crystal & space group & functional & formation energy [eV/atom] & measured \\
\hline
monoclinic PdSe2 & C2/c, #15 & r²SCAN+rVV10 & -0.33 & - \\
hexagonal SnMgNa2 & P63/mmc, #194 & r2SCAN meta-GGA & -0.28 & - \\
Ge4TeSe3 & R3m & r²SCANh & -0.11 & - \\
orthorhombic As2O3 & Pna21, #33 & r2SCAN meta-GGA & -1.26 & As2O3 (phase not stated): formation enthalpy = -1.361 eV/atom \\
Na2La2Ag(BO3)3 & Amm2 & r2SCAN meta-GGA & -2.68 & - \\
pyrochlore Ti2La2O7 & Fd-3m, #227 & HSE06 hybrid DFT & -3.43 & - \\
rhombohedral SrBaAs & R-3m, #166 & rev-vdW-DF2 & -0.90 & - \\
RbHf9N10 & P-6m2 & r2SCAN meta-GGA & -1.79 & - \\
orthorhombic In2CdS4 & Imma, #74 & r²SCANh & -0.79 & - \\
hexagonal Mo2Ta7RbN10 & P-6m2, #187 & r²SCAN+rVV10 & -1.15 & - \\
monoclinic VZnBiCaO6 & P21, #4 & r2SCAN meta-GGA & -2.22 & - \\
CrZr31O15N33 & P1 & r2SCAN meta-GGA & -2.30 & - \\
tetragonal BiBa2 & I4/mmm, #139 & GGA-PBEsol & -0.83 & - \\
monoclinic Ni3Mg10O16 & Cm, #8 & HSE06 hybrid DFT & -2.15 & - \\
triclinic HfSc10Bi12SrO36 & P1, #1 & r²SCANh & -2.51 & - \\
rhombohedral Sc3SrS4 & R-3m, #166 & r2SCAN meta-GGA & -2.15 & - \\
CsSnIO6 & P312 & r²SCANh & -1.12 & - \\
BaCaZn & P-3m1 & r2SCAN meta-GGA & -0.14 & - \\
trigonal NbZrGaO6 & P321, #150 & r2SCAN meta-GGA & -2.91 & - \\
cubic Sc2HgF6 & Fd-3m, #227 & r²SCAN+rVV10 & -3.74 & - \\
rhombohedral NiMo3Si4 & R3, #146 & r2SCAN meta-GGA & -0.32 & - \\
cubic BiLiSe2 & Fd-3m, #227 & r2SCAN meta-GGA & -0.82 & - \\
monoclinic MnY8Sr3F32 & Pm, #6 & r²SCAN0 & -4.42 & - \\
monoclinic Sn2Mg6NaK2RbO12 & C2/m, #12 & r2SCAN meta-GGA & -2.35 & - \\
CaNi7Pt56 & Fm-3m & r2SCAN meta-GGA & -0.08 & - \\
hexagonal Sn2ZrHf2N2 & P63/mmc, #194 & r2SCAN meta-GGA & -1.09 & - \\
Ca3SbAs & Pnma & r²SCAN+rVV10 & -1.28 & - \\
La12Ir5OsO36 & P-1 & r2SCAN meta-GGA & -2.50 & - \\
h-BN-type ZnO & - & HSE06 hybrid DFT & -1.48 & ZnO (zincite, P63mc): formation enthalpy = -348.3 kJ/mol (298 K) \\
monoclinic VTiO4 & P2/m, #10 & r²SCAN+U & -2.86 & - \\
rhombohedral Si5P3H & R3m, #160 & r2SCAN meta-GGA & -0.08 & - \\
monoclinic Hf2Sc4C5 & C2/m, #12 & GGA-PBEsol & -0.65 & - \\